First-principles data

## V2Pd5 in C2/c, no. 15, (1 1 0) surface plane, 8.7 Å film
SevenNet-0 (machine-learned potential) results
γ_surf: 1.47 J/m2

## Sc4O5 in I4/m, no. 87, (0 0 1) surface plane, 8.6 Å film
LDA results
remark: doubtful: it includes the strain energy of another functional's geometry
γ_surf: 1.28 J/m2

## ZrIrAs in P-62m, no. 189, (10-10) surface plane, 22.7 Å film
HSE06 results
remark: doubtful: it includes the strain energy of another functional's geometry
γ_surf: 1.84 J/m2

## AuSnBi in F-43m, no. 216, (1 1 0) surface plane, 9.7 Å film
r²SCAN results
γ_surf: 0.41 J/m2

## β-LiSn, (0 0 1) surface plane, 4.3 Å film
HSE06 results
remark: doubtful: it includes the strain energy of another functional's geometry
γ_surf: 0.51 J/m2

## AgSn2Sb in R-3m, no. 166, (11-20) surface plane, 8.4 Å film
PET-OMat-S (machine-learned potential) results
γ_surf: 0.34 J/m2

## CoPt2Al4 in R-3m, no. 166, (0001) surface plane, 13.5 Å film
HSEsol+SOC results
remark: doubtful: it includes the strain energy of another functional's geometry
γ_surf: 1.63 J/m2

## Sr2Pd2Ga in Immm, (100) surface, 6.5 Å film
MACE-MPA-0 (machine-learned potential) results
γ_surf: 0.67 J/m2

## InGaBSb3 in Imm2, no. 44, (1 0 0) surface plane, 6.2 Å film
PBEsol results
γ_surf: 0.55 J/m2

## Cd3Se2Te in Imm2, no. 44, (0 1 0) surface plane, 13.2 Å film
r2SCAN+SOC results
remark: doubtful: it includes the strain energy of another functional's geometry
γ_surf: 0.36 J/m2

## FeCo2Pt5Ni2 in P2/m, no. 10, (1 1 0) surface plane, 9.2 Å film
PET-OMat-S (machine-learned potential) results
γ_surf: 2.14 J/m2

## VWAl in P3m1, no. 156, (11-20) surface plane, 8.7 Å film
r²SCAN results
γ_surf: 2.69 J/m2